First-principles data

Pb3SeTe2 [Immm] | PBEsol | computed VBM–CBM gap 0.4 eV
Sr3STe2 [P-3m1] | ωB97X | computed VBM–CBM gap 6.8 eV
Zr5Zn [P-62m], +1.5% shear strain between [1-100] and [11-20] | r²SCAN+rVV10 | computed VBM–CBM gap 0.0 eV
vanadium aluminum carbide MAX phase [P63/mmc], -1% biaxial strain in the (11-20) plane | PBEsol | computed VBM–CBM gap 0.0 eV; vs experimental value: unstrained V2AlC (MAX phase, P63/mmc): band gap 0 eV (a metal, no gap)